DFT results

Bi<sub>2</sub>Br<sub>4</sub>ICl (Cm, #8) was studied in LDA, where its calculated smallest direct gap equals 2.452 eV.
Cu2InGaSe2Te2 (C2) was studied in r2SCAN, where its calculated smallest direct gap equals 0.338 eV.
Within HSE06, CsRb2AsF6 (R3) is found to have a calculated smallest direct gap of 6.270 eV.
Within HSEsol+SOC, Mg<sub>2</sub>CdZn<sub>2</sub>O<sub>5</sub> (R3m, #160) is found to have a calculated smallest direct gap of 2.116 eV and a hole effective mass (harmonic mean over directions) of 0.951 mₑ.
Within HSE06, BaS2 (I4/mcm) (+1% biaxial strain in the (001) plane) is found to have a calculated smallest direct gap of 2.717 eV.
Within mBJ, CdAlGaSe2Te2 (C2) is found to have a calculated smallest direct gap of 2.346 eV.
Within WC, PbCd<sub>3</sub>S<sub>4</sub> (Cm, #8) is found to have a calculated smallest direct gap of 1.689 eV.
MgZnSSe (R3m) (-1.5% biaxial strain in the (10-10) plane) was studied in HSE06, where its calculated smallest direct gap equals 2.727 eV.
InGa<sub>2</sub>AlSb<sub>4</sub> (Amm2, #38) (biaxially strained by -3% in the (100) plane, cell otherwise fixed) was studied in B3LYP, where its calculated smallest direct gap equals 1.254 eV.
BeCdO<sub>2</sub> (I-42d, #122) (-2% uniaxial strain parallel to [100]) was studied in PBEsol, where its calculated smallest direct gap equals 1.486 eV.
Within HSE06, thortveitite-type indium disilicate (+2% uniaxial strain parallel to [001]) is found to have a calculated smallest direct gap of 4.794 eV, an E(ε) − E(0) of 2.386 meV atom⁻¹ and a σ<sub>uniaxial</sub> (tensile > 0) of 3.241 GPa.
Within HSE06, MgBeGe<sub>2</sub>P<sub>4</sub> (I-4, #82) (ε<sub>biax</sub> = +2% in the (110) plane) is found to have a calculated smallest direct gap of 1.866 eV, an E(ε) − E(0) of 8.295 meV atom⁻¹ and an average in-plane stress (tensile positive) of 3.317 GPa.
rutile stannic oxide (ε<sub>biax</sub> = -0.75% in the (100) plane) was studied in HISS, where its calculated smallest direct gap equals 4.487 eV, its E(ε) − E(0) equals 1.388 meV atom⁻¹ and its average in-plane stress (tensile positive) equals -2.525 GPa. Measurements on SnO2 (P42/mnm) find a band gap of 3.7 eV (n-type).
BaPtSO<sub>6</sub> (P312, #149) was studied in r2SCAN, where its calculated smallest direct gap equals 2.552 eV.
Within revPBE0+SOC, Sn<sub>2</sub>Ge<sub>3</sub>SeTe<sub>4</sub> (R3m, #160) (ε<sub>biax</sub> = -0.8% in the (11-20) plane) is found to have a calculated smallest direct gap of 0.928 eV.
Within rVV10, CdI2-type nickel dioxide (strained +3% in shear between [11-20] and [0001]) (remark: doubtful: it relaxed to a cell whose proportions differ from the given one's by over 8%) is found to have a calculated smallest direct gap of 0.910 eV.